Calculated properties

Formula, Space group, Theory, Result
tetragonal LiAgO₂, P4₂/mmc, r²SCAN shifted to the HSE06 gap, refractive index at 589 nm (E ⊥ c) 2.58; RI at 589 nm (along c) 2.70
orthorhombic Ca₃BiP, Pmmn, r²SCAN shifted to the HSE06 gap + SOC, refractive index n along [100] at λ = 589 nm 3.35; refractive index along the b axis at 589 nm 3.82; RI at 589 nm (along c) 3.81
K2TlNpO5, Immm, r²SCAN shifted to the HSE06 gap, refractive index n along [100] at λ = 589 nm 2.06; refractive index along the b axis at 589 nm 2.09; RI at 589 nm (along c) 2.02
triclinic TlCu₂TcCl₈, P-1, r²SCAN+rVV10 shifted to the HSE06 gap, "real part of the refractive index at 589 nm with the electric field 14° off the b axis 2.16; n (λ = 589 nm, E at 36° to c) 2.35; real part of the refractive index at 589 nm with the electric field 17° off the a axis 2.61"
Cu3VTe3Se, R3m, r²SCAN shifted to the HSE06 gap, refractive index at 589 nm (E ⊥ c) 4.30; RI at 589 nm (along c) 4.66
triclinic C₂₄H₂₆N₄O₁₄, P-1, r²SCAN+rVV10 shifted to the HSE06 gap, "n (λ = 589 nm, E at 20° to c) 1.54; real part of the refractive index at 589 nm with the electric field 26° off the a axis 1.89; real part of the refractive index at 589 nm with the electric field 30° off the b axis 1.93"
Li2CuSiS4, Pmn21, r²SCAN shifted to the HSE06 gap, refractive index n along [100] at λ = 589 nm 1.28; refractive index along the b axis at 589 nm 1.78; RI at 589 nm (along c) 1.65
monoclinic CsScSiS₄, P2₁/m, r²SCAN+rVV10 shifted to the HSE06 gap, "n (λ = 589 nm, E at 34° to c) 2.25; refractive index along the b axis at 589 nm 2.29; real part of the refractive index at 589 nm with the electric field 14° off the a axis 2.37"